First-principles data

r2SCAN+rVV10 predicts that MgInPO4 [R-3, rhombohedral] has a crystal density of 3.82 g cm⁻³, an E_hull (compound itself excluded from the hull) of 101 meV/atom and a cohesive energy of the solid of 5.13 eV per atom.
r2SCAN+rVV10 gives ThCN [C2/m, monoclinic] a crystal density of 8.53 g cm⁻³ and a cohesive energy of the solid of 7.45 eV per atom.
r2SCAN+rVV10 predicts that ScBi3 [R-3m, rhombohedral] has a crystal density of 9.14 g cm⁻³, an E_hull (compound itself excluded from the hull) of 176 meV/atom, a cohesive energy of the solid of 3.22 eV per atom and a DOS(E_F) of 0.02 per eV per atom.
r2SCAN+rVV10 gives rhombohedral germanium monoselenide a crystal density of 5.49 g cm⁻³ and a cohesive energy of the solid of 3.57 eV per atom. When GeSe (Pnma) is measured, the density is 5.6 g/cm³ and the cohesive energy is 642 kJ/mol (heats of formation).